{"compound": "HeHf36", "space_group": "P-6m2", "system": "no spin", "method": "r²SCAN", "ρ [g cm⁻³]": 13.15, "cohesive energy E_c [eV/atom]": 6.12, "density of states at the Fermi level [per eV per atom]": 0.615}